Simulation summary

## cubic RuAl(100) on top of rhombohedral LaCuO2(01-12)
r²SCAN+rVV10 results
remark: this method failed a lab check: work of separation
interfacial work of separation: 2.09 J m-2

## La0.5Bi0.5Al0.75Sc0.25O3/LaAl0.75Sc0.25O3 heterojunction, pseudomorphic on La0.5Bi0.5Al0.75Sc0.25O3(001)
a dielectric-dependent hybrid + SOC results
remark: this method failed a lab check: barrier for electrons
barrier height for electrons going from La0.5Bi0.5Al0.75Sc0.25O3 to LaAl0.75Sc0.25O3: 1.56 eV

## orthorhombic Pd7Se4(010) on top of hexagonal BN(0001)
r²SCAN+rVV10 results
remark: this method failed a lab check: work of separation
interfacial work of separation: 0.546 J m-2

## Pt3Al gate on amorphous Al2O3
r²SCAN with HSE06 band edges results
remark: a learned potential made the glass; doubtful
p-SBH: 3.37 eV